First-principles data

* amorphous InGaZnO4 (cooled at 270 K/ps), O atom (bonded to 2 Ga and 1 Zn; 2.63 Å from the defect) at an O vacancy holding one H (charge +1; as H on metal; the missing O was bonded to 1 In and 3 Zn; nearest metals Zn at 1.9 Å, Zn at 2.3 Å, In at 2.6 Å, Zn at 2.9 Å and Ga at 3.2 Å): LAK on r2SCAN geometries (remark: such values missed their lab check; a learned potential made the glass; includes a lasting rearrangement of the glass) ¹⁷O QCC (C_Q) 5.63 MHz